the reaction CCHCC* → CHC* + C2* on Ru(10-15) by optB88-vdW//rev-vdW-DF2 (remark: not checked against measurements) => reaction energy E$_{rxn}$, non-interacting separate adsorbates -0.95 eV
the reaction Mo(N(CH3)2)2(NH3)* → Mo(N(CH3)2)2* + NH3* on Mo/N-terminated β-Mo2N(001) by rev-vdW-DF2 (remark: this method puts whole depositions too far uphill; the program warned about an electronic state) => reaction energy E$_{rxn}$, non-interacting separate adsorbates -0.11 eV
Mo(110) (clean surface), reaction [C4H7O]* + Mo(cht)(CO)3 → [C4H7O]Mo(cht)(CO)2* + CO (Mo(cht)(CO)3 = tricarbonyl(cycloheptatriene)molybdenum) at a full inhibitor layer of butanal (bound by butanal → C4H7O* + ½ H2; 5.9 per nm²), less one molecule per cell,, in-plane cell area 1.54 nm² by r2SCAN+rVV10 (remark: not checked against measurements; a spectator ligand has slipped on or left its metal) => reaction energy to the adsorbed products, relative to the separated reactants 0.63 eV, reaction energy from the separated reactants to the separated products 0.82 eV
cyclo[C(CH$_{2}$CH$_{3}$)(SiCl)CHCHCHCH](ad) → C2H5C5H4(ad) + SiCl(ad) on NiSi(111) (Ni/Si termination) by optB88-vdW//rev-vdW-DF2 (remark: not checked against measurements; the surface itself rearranges) => reaction energy E$_{rxn}$, non-interacting separate adsorbates -0.78 eV
amorphous hydrogenated silicon carbonitride (a-SiCN:H) containing 39 at.% hydrogen (Si$_{36}$N$_{22}$C$_{28}$H$_{54}$ model), reaction Si-H + HF → Si-F + H2 of one molecule with one Si-H bond, minimum encountered when sampling such bonds by rev-vdW-DF2 on r2SCAN+rVV10 geometries (remark: the same calculation in r2SCAN+rVV10 missed its lab check on reaction energies; the glass is a bond-switching model) => energy change on reaction (starting from the free gas and the empty glass, by-product lost to the gas phase, negative if energetically favoured) -1.51 eV
cyclo[CH$_{2}$CH$_{2}$CH$_{2}$CHCH]* → cyclo[CH$_{2}$CH$_{2}$CHCHCH]* + H* on W(110) by optB88-vdW//rev-vdW-DF2 (remark: not checked against measurements) => reaction energy E$_{rxn}$, non-interacting separate adsorbates -0.21 eV
reaction Mo(N(CH3)2)* → Mo(CH3NCH2)* + H* on Si-terminated Mo3Si(110) by optB88-vdW//rev-vdW-DF2 (remark: this method puts whole depositions too far uphill) => reaction energy E$_{rxn}$, non-interacting separate adsorbates 0.46 eV
reaction cyclo[CH2CH2CH2CHCH]* → cyclo[CH2CH2CHCHCH]* + H* on Si-terminated hexagonal MoSi2(10-11) by r2SCAN+rVV10//rev-vdW-DF2 (remark: not checked against measurements) => reaction energy E$_{rxn}$, non-interacting separate adsorbates 0.39 eV
the reaction Ta(NH2)F* → Ta(NH2)* + F* on N-terminated ε-TaN(10-11) by rev-vdW-DF2 (remark: this method puts whole depositions too far uphill) => reaction energy E$_{rxn}$, non-interacting separate adsorbates 0.39 eV
CH3C(C)N* → CH3CC* + N* on Co(0001) by RPBE//rev-vdW-DF2 (remark: not checked against measurements) => reaction energy E$_{rxn}$, non-interacting separate adsorbates -0.13 eV
the reaction SiHF3* → SiF3* + H* on Ir(111) by RPBE//rev-vdW-DF2 (remark: not checked against measurements) => reaction energy E$_{rxn}$, non-interacting separate adsorbates -1.23 eV
loss of hydrogen to the surface, cyclo[CH$_{2}$CHCHCHCH$_{2}$CHCHCH]* → cyclo[CH$_{2}$CHCHCHCHCHCHCH]* + H*, on Al-terminated θ-CuAl$_{2}$(001) by RPBE//rev-vdW-DF2 (remark: not checked against measurements) => reaction energy E$_{rxn}$, non-interacting separate adsorbates 0.49 eV